- monoclinic HfO2, complex of a N interstitial defect and a N interstitial defect, charge +1, spin 1/2, about C1 symmetry, nucleus: N with 1 N at 1.31 Å, 1 O at 1.44 Å and 3 Hf at 2.31 to 2.64 Å, part of the defect, 1.31 Å from the atom with the most spin: r2SCAN on HSE06 geometries (remark: this charge is never the stable one) quadrupole coupling eQVzz/h of ¹⁴N 5.67 MHz, net spin on the atom (in its Voronoi cell) 0.275 electrons
- amorphous InGaZnO4 with an O vacancy, N = 168 atoms, sample 2: DFT (r2SCAN) (remark: a learned potential made the glass; not checked against measurements) long-range migration barrier from the deepest site (charge +2) 1.15 eV
- reactant complex of the gas-phase reaction HfCpCl3 + SiH(NH2)3 → HfHCpCl2 + SiCl(NH2)3, singlet; second reactant: a molecular model of a hydride on nitride; surface modeled: silicon nitride: ωB97M-V//ωB97X-D3(BJ) (remark: not checked against measurements) enthalpy at 298 K relative to the separated reactants -69.1 kJ/mol
- an SnS-type monolayer of SnS, at +2% strain along the armchair axis with the other axis held, uniform polarization reversal at fixed lattice: HSE06 on r2SCAN+rVV10 geometries (remark: not checked against measurements; not at this method's own saddle) switching barrier 122.31 meV per 4-atom cell
- gas-phase dissociative electron attachment e⁻ + InMeF2 → InMeF⁻ + F: CCSD(T)//ωB97X-D3(BJ) (remark: not checked against measurements) thermochemical threshold energy at 0 K 2.86 eV
- Re(0001) with a terrace Cl density of 5.7 per nm², etch step *ReCl3 + *Cl → ReCl4(g) (the Re is an adatom, and takes Cl from the terrace), surface unit cell of 1.05 nm²: rev-vdW-DF2//r2SCAN+rVV10 (remark: not checked against measurements; the open-shell product is less sure) overall barrier (largest rise from any state to a later one, desorption included) 4.42 eV
- gas-phase dissociative electron attachment e⁻ + GeCl2(NMe2) → GeCl(NMe2)⁻ + Cl: B2GP-PLYP-D3(BJ)//ωB97X-D3(BJ) (remark: not checked against measurements) thermochemical threshold energy at 0 K 1.45 eV
- a-InGaZnO (In:Ga:Zn = 2:2:1), O atom (bonded to 2 In and 1 Ga; 3.99 Å from the defect) at interstitial H (charge -1; as H on metal; nearest metals Zn at 1.6 Å, In at 2.0 Å, In at 3.3 Å, Ga at 3.4 Å and In at 3.6 Å): HSE06 on r2SCAN geometries (remark: such values missed their lab check; a learned potential made the glass; usually not the lowest form at this charge; includes a lasting rearrangement of the glass; the sign means little, as η is near 1) quadrupole coupling C_Q of ¹⁷O 4.09 MHz
- a (100) superlattice of rutile TiO2 and SiO2, 2 and 2 cation planes in turn, stress-free, space group Pmn21, the ideal rutile cell's axes: r2SCAN+rVV10 (remark: this method missed its lab check; undoped rutile TiO2 comes out much too soft) soft-mode frequency along a 300 cm-1, soft-mode frequency along b 271 cm-1, soft-mode frequency along c 152 cm-1, soft-mode share of the ionic permittivity along a 0.55, soft-mode share of the ionic permittivity along b 0.49, soft-mode share of the ionic permittivity along c 0.62
- isolated neutral Y–W diatomic system, lowest-energy state found, zero impact parameter, as a function of c.m. collision energy: scalar-relativistic r2SCAN (remark: not checked against measurements) distance of closest approach (at 300 eV) 0.938 Å, distance of closest approach (at 1000 eV) 0.699 Å, distance of closest approach (at 3000 eV) 0.516 Å
- pristine iridium (111) substrate, O atom (bonded to 3 Ir of the surface; accepting an H bond from O) of reacted H2O2 (split into H2O (on Ir) and O (on Ir)), 0.98 nm⁻² coverage: r2SCAN ΔSCF on r2SCAN+rVV10 geometries (remark: not checked against measurements; other products may be lower) core-level O 1s binding-energy shift (relative to O bonded to H and O in gaseous H2O2, after adding the adsorbate-free surface's work function) -4.97 eV, initial-state part of the O 1s shift (relative to O bonded to H and O in gaseous H2O2, after adding the adsorbate-free surface's work function) 1.06 eV, final-state (screening) part of the O 1s shift (relative to O bonded to H and O in gaseous H2O2, after adding the adsorbate-free surface's work function) -6.03 eV
- polar o-ZrO2 co-doped on the cation sublattice with Gd (3.12%) and Nb (3.12%), fully relaxed, one Zr30GdNbO64 SQS, lowest unconstrained polarization switching pathway found for 32 f.u.: r2SCAN+rVV10 (remark: 4f levels left out) volume per cation site (at the transition state) 34.08 Å³, computed band gap (at the transition state) 3.83 eV
- an isolated pair of neutral Xe and Ta atoms, lowest electronic state found, head-on collision, by centre-of-mass energy: scalar-relativistic Hartree-Fock (remark: not checked against measurements) distance of closest approach (at 300 eV) 1.019 Å, distance of closest approach (at 1000 eV) 0.753 Å, distance of closest approach (at 3000 eV) 0.554 Å
- Ga(OH)2(H2O)–AsH2 + H2O (aqueous Ga–As cleavage, GaAs cluster model), hydrolytic cleavage in neat water with 3 additional explicit waters: LC-ωPBE-D3(BJ)/SMD//B3LYP-D4 (remark: this method missed its lab check; the change with temperature is unreliable; rough, as its top isn't a saddle; the metal has fewer neighbors than in many solids, so may react far more easily than its film; the metal may hold too few waters; ωB97M-V's barriers on metals are below measured ones) log10 of the Eyring rate per bond in s⁻¹ (80 °C, in pure water) -1.6, log10 of the Eyring rate per bond in s⁻¹ (160 °C, in pure water) -0.2
- wurtzite AlN with 4.17% Zn and 4.17% Sn on the cation sublattice, zero pressure, one Al44Zn2Sn2N48 SQS, single-domain state: hybrid DFT (HSE06) (remark: the same calculation in r2SCAN+rVV10 missed its lab check) piezoelectric constant d33 5.4 pm/V, piezoelectric constant d31 -2.2 pm/V, piezoelectric constant d15 -3.0 pm/V, piezoelectric constant d33,f of a clamped film (along c) 4.06 pm/V
- reduced-density amorphous SiO2, one CO2 molecule, at the bottleneck of one simulation cell, in a ring of 12 Si and 12 O, centered 2.91 Å from the nearest atom of the unperturbed glass, shortest O–O contact 2.93 Å: r2SCAN+rVV10 (remark: the glass is a bond-switching model; one of the path's saddles is unconfirmed, so the barrier may be too low; the top is approximate, as no saddle converged) length of the hop over the barrier 1.6 Å, largest net move of an atom of the glass in the hop over the barrier 0.5 Å, barrier of that single hop from its shallower side (at coarser settings) 0.01 eV, barrier of that single hop from its deeper side (at coarser settings) 0.09 eV
- the gas-phase reaction Zr(OiPr)4 + NH3 → Zr(NH2)(OiPr)3 + iPrOH: ωB97M-V//PBE0-D3(BJ) (remark: not checked against measurements; the saddle lies below the separated products; the barrier from the reactants' complex may be much higher) activation enthalpy at 298 K (one step, from separated reactants) 37.3 kJ/mol, Gibbs energy of activation at 298 K and 1 bar (one step, from separated reactants) 92 kJ/mol, Gibbs energy of activation at 500 K and 1 bar (one step, from separated reactants) 129 kJ/mol, Gibbs energy of activation at 700 K and 1 bar (one step, from separated reactants) 165 kJ/mol
- wurtzite ZnO (space group P63mc), V on Zn's site, charge +3, no free-carrier scattering, 1e20 defects/cm³: PBEsol (partly with r2SCAN force constants) + T-matrix and Boltzmann transport (remark: the same calculation in r2SCAN missed its lab check on dopants that give free carriers; the longest shear waves are probably too slow) mean phonon-defect scattering rate from the mass change alone (0.5 THz) 0.00061 ns⁻¹, mean phonon-defect scattering rate from the mass change alone (1 THz) 0.0093 ns⁻¹
- otherwise hydrogen-covered silicon (110) face, band of the scissor of SbH2 bonded to Si (one mode per cell) at the reacting site after the step SbH3(g) → SbH2* + H* (at two bonded surface atoms (bare Si and bare Si)), 1.3 nm² supercell: r2SCAN+rVV10 (remark: the product may have lower forms) harmonic wavenumber 814 cm-1, harmonic wavenumber with D in place of H 578 cm-1
- a-InGaZnO (In:Ga:Zn = 1:1:4), Ga atom (with a share of the trapped electrons; neighbours O at 1.89, 1.91 and 1.94 Å; nearest metal Zn at 2.93 Å; 2.48 Å from the defect) at interstitial H (charge -1; as a hydroxyl; nearest metals Ga at 2.5 Å, In at 2.5 Å, In at 2.6 Å, In at 2.7 Å and Zn at 2.8 Å): HSE06 on r2SCAN geometries (remark: such values missed their lab check; a learned potential made the glass; it may ionize in a larger cell; metals trap two of the electrons, and in HSE06 such forms are almost never as stable as charge +1; includes a lasting rearrangement of the glass) quadrupole coupling C_Q of ⁷¹Ga -11.8 MHz, field-gradient asymmetry η 0.51
- reaction Ti(N(CH3)2)4* → Ti(CH3NCH2)(N(CH3)2)3* + H* on Al-terminated Al3Ti(110): optB88-vdW//rev-vdW-DF2 (remark: this method puts whole depositions too far uphill) reaction energy (each species adsorbed separately) 0.14 eV
- amorphous gallium zinc oxide with an atomic Ga:Zn ratio of 5:1, Ga atom (neighbours O at 1.91, 1.95, 2.03 and 2.16 Å; nearest metal Ga at 2.86 Å; 2.02 Å from the defect) with the most spin in its sphere at an O vacancy (charge +1; the missing O was bonded to 2 Ga and 2 Zn; nearest metals Ga at 2.0 Å, Ga at 2.1 Å, Zn at 2.5 Å, Zn at 2.7 Å and Ga at 3.1 Å): LAK on r2SCAN geometries (remark: a learned potential made the glass; this form is never the stable one in HSE06) net s spin on the atom (in its PAW sphere) 0.204 electrons, net p spin on the atom (in its PAW sphere) 0.080 electrons, net d spin on the atom (in its PAW sphere) -0.006 electrons
- gas-phase dissociative ionization e⁻ + SiEtF3 → SiF3⁺ + C2H5 + 2 e⁻: ωB97M-V//ωB97X-D3(BJ) (remark: not checked against measurements) thermochemical threshold energy at 0 K 13.24 eV
- C in place of one Ni atom 5.2 Å below the ferromagnetic Ni(100) surface, C relaxes off the site: rev-vdW-DF2 (remark: this method missed its lab check on pure metals) substitution energy (C taken from gaseous CH4 minus 2 H2, Ni returned to ferromagnetic solid Ni) 3.03 eV